First-principles data

formula  system  theory  remark  result
reaction CoCp2* → Co(cyclo[CCHCHCHCH])(Cp)* + H* on Co/Si-terminated CoSi(100) precovered with 6.4 Cl per nm²  supercell area of 1.56 nm²  harmonic transition-state theory on optB88-vdW//rev-vdW-DF2  the same calculation in rev-vdW-DF2 missed its lab check on clean surfaces' barriers; includes a transfer of charge that depends on the cell, and is probably overstated; may be too fast, as any rise to the separated fragments isn't counted  log10 of the forward rate constant in s⁻¹ at 200 °C 4.6; log10 of the forward rate constant in s⁻¹ at 300 °C 5.9; log10 of the forward rate constant in s⁻¹ at 400 °C 6.8
the reactant complex of the gas-phase ligand exchange RhF6 + BCl3 → RhClF5 + BCl2F  quartet  r2SCAN-D4//ωB97X-D3(BJ)  not checked against measurements  relative enthalpy at 298 K (vs. separated reactants) -36.1 kJ/mol
bare Rh(111) slab  Si atom (in C3H9Si; bonded to 3 C, and to Rh of the surface) of the adsorbed product of the step SiMe3(NMe2) → SiMe3* + NMe2*, surface concentration Γ = 1.01 nm⁻²  RPBE ΔSCF on r2SCAN+rVV10 geometries  not checked against measurements; the product may have lower forms  core-level Si 2p3/2 binding-energy shift (relative to Si bonded to N and 3 C in gaseous SiMe3(NMe2), after adding the adsorbate-free surface's work function) -1.72 eV
dissociation of adsorbed SiH2CH3 into adsorbed SiHCH3 and H on the Si/Ti-terminated Ti5Si3(0001) surface  -  optB88-vdW//rev-vdW-DF2  not checked against measurements; the program warned about an electronic state  energy of reaction with all species adsorbed separately -0.52 eV